Simulation summary

Compound; Space group; System; Functional; Remark; Result
gaseous ZrF(NMe2); -; name: (dimethylamido)fluorozirconium; ωB97M-V//ωB97X-D3(BJ); a ground state's spin is unsure; "energy change on structural relaxation of the cation after vertical ionization -0.22 eV; energy change on structural relaxation of the anion after vertical electron attachment -0.06 eV"
free-standing wurtzite (P6_3mc) ZnO(0001) slab with 4 cation layers; -; 2×2 cell, adsorbates: OH⁻ (positive face) and H⁺ (negative face), coverage 2 per 36 Å² on each face; LDA on r2SCAN+rVV10 geometries; "not checked against measurements; sensitive to the arrangement of H"; vacuum level step across the film (positive-polarization side minus negative-polarization side) -0.66 eV
dissociation of GaCl2(NC4H8) into GaCl(NC4H8) and Cl in the gas phase; -; ligand: pyrrolidino; r2SCAN-D4//ωB97X-D3(BJ); not checked against measurements; bond dissociation energy at 0 K 4.30 eV
amorphous oxide with a metal composition of In:Ga:Zn = 3:1:2; -; "Ga atom (bonded to 4 O; 3.38 Å from the defect) at an O vacancy holding one H (charge -1; as H on metal; the missing O was bonded to 2 In, 1 Ga and 1 Zn; nearest metals Zn at 1.9 Å, Ga at 2.0 Å, In at 2.1 Å, In at 2.4 Å and Ga at 3.4 Å)"; r2SCAN; "such values missed their lab check; a learned potential made the glass; it may ionize in a larger cell; metals trap two of the electrons, and in HSE06 such forms are almost never as stable as charge +1"; "⁷¹Ga quadrupole coupling constant (C_Q) 18.6 MHz; η_Q 0.86"
a regular Si-Si bond with added S near the interface of SiO2 on Si(001) (model 2); -; 1.9 Å into the Si from interface 1; r2SCAN; "one site in one model; the passivant doesn't stay bonded at the defect; the defect moves or rebonds away from this site; not checked against measurements"; "dissociation energy for release of a free S atom, defect charge q = 0 in both initial and final states 3.44 eV; binding energy E_b with respect to a free S atom (E_F at the Si VBM, E_b > 0 if bound) 3.44 eV; S binding energy with respect to the isolated atom, Fermi energy at the centre of the Si band gap (positive if binding is favourable) 3.44 eV; dissociation energy to release a free S atom with the Fermi level at the CBM of Si (positive if bound) 3.44 eV"
bixbyite indium(III) oxide; #206; vacant indium site, 6-coordinate In site, mean In–O bond length 2.19 Å, spin-only moments 2 μB (charge +1) and 1 μB (charge 0); DD-r2SCAN; "the same atoms are lower as another defect; such values missed their lab check"; emission linewidth at 0 K for electron capture by the +1 charge state 0.49 eV
iridium (Ir); #225; unsupported 1.11-nm-thick nanosheet with (111) faces, made, thickness: 5 atomic layers, adsorbate: H (ordered, top side only), coverage: 7.8 atoms/nm²; RPBE on rescaled r2SCAN geometries; not checked against measurements; adsorption energy per H atom relative to ½ H2 (negative = bound, no ZPE) -0.36 eV
dissociation of SiBr4* into SiBr3* and Br* on Si-terminated hexagonal MoSi2(10-11); -; -; optB88-vdW//rev-vdW-DF2; "the same calculation in rev-vdW-DF2 missed its lab check; the surface itself rearranges"; "intrinsic activation energy of the surface step, from the adsorbed reactant 0.55 eV; TS energy vs. gas-phase reactant -0.11 eV"